{"formula": "KCs", "sg": "Pm3̄m, #221", "case": "-3% biaxial strain in the (001) plane", "xc": "WC", "average volume per atom [Å3/atom]": 91.7}
{"formula": "HfV2H4", "sg": "I41/a", "case": "+2% biaxial strain in the (100) plane", "xc": "GGA-PBE", "average volume per atom [Å3/atom]": 8.4}
{"formula": "Sn₂GeSi₅", "sg": "R3m, #160", "case": "-1% biaxial strain in the (100) plane", "xc": "GGA-PBEsol", "average volume per atom [Å3/atom]": 23.4}
{"formula": "Hg₂Pb₂SeTe₃", "sg": "Cm, #8", "xc": "PET-OMAD-S (machine-learned potential)", "average volume per atom [Å3/atom]": 33.9}